{"compound": "dissociative electron attachment to gas-phase Sc(SiH₃)Cl₂ yielding Cl⁻ and Sc(SiH₃)Cl", "method": "ωB97M-V//ωB97X-D3(BJ)", "remark": "not checked against measurements; unsure, as CCSD(T) disagrees", "thermodynamic threshold energy at 0 K [eV]": 1.53}
{"compound": "Cl⁺ fragment ion production via e⁻ + TaFCl → TaF + Cl⁺ + 2e⁻ in the gas phase", "method": "PBE0-D3(BJ)//ωB97X-D3(BJ)", "remark": "not checked against measurements; a ground state's spin is unsure", "thermodynamic threshold energy at 0 K [eV]": 18.14}
{"compound": "gas-phase dissociative electron attachment e⁻ + V(O)Me → VMe + O⁻", "method": "PBE0-D3(BJ)//ωB97X-D3(BJ)", "remark": "not checked against measurements", "thermodynamic threshold energy at 0 K [eV]": 4.78}
{"compound": "the gas-phase dissociative ionization e⁻ + 1,3,5-C6H3F3 → C6H2F3 (SMILES Fc1[c]c(F)cc(F)c1) + H⁺ + 2 e⁻", "system": "parent molecule: 1,3,5-trifluorobenzene", "method": "CCSD(T)//ωB97X-D3(BJ)", "thermodynamic threshold energy at 0 K [eV]": 18.67}
{"compound": "gas-phase dissociative ionization e⁻ + InMe2(OiPr) → InMe(OiPr)⁺ + CH3 + 2 e⁻", "method": "CCSD(T)//ωB97X-D3(BJ)", "remark": "not checked against measurements", "thermodynamic threshold energy at 0 K [eV]": 9.03}
{"compound": "gas-phase dissociative ionization e⁻ + Hf(MeCp)2Me(OMe) → Hf(MeCp)2Me + OCH3⁺ (rearranged) + 2 e⁻", "method": "r²SCAN-D4//ωB97X-D3(BJ)", "remark": "not checked against measurements", "thermodynamic threshold energy at 0 K [eV]": 11.87}
{"compound": "gas-phase dissociative ionization e⁻ + MoCl2(OMe) → MoCl2 + OCH3⁺ (rearranged) + 2 e⁻", "method": "PBE0-D3(BJ)//ωB97X-D3(BJ)", "remark": "not checked against measurements", "thermodynamic threshold energy at 0 K [eV]": 11.08}
{"compound": "gas-phase dissociative electron attachment e⁻ + isoprene → CH3CCH2 + C2H3⁻", "system": "parent molecule: 2-methyl-1,3-butadiene", "method": "PBE0-D3(BJ)//ωB97X-D3(BJ)", "remark": "not checked against measurements", "thermodynamic threshold energy at 0 K [eV]": 4.17}